compound	space group	functional	energy of formation [eV per atom]
Sc2In4N	Amm2	DFT (r2SCAN)	-0.5
Ni2SbTe2	P63/mmc	DFT (r2SCAN)	-0.3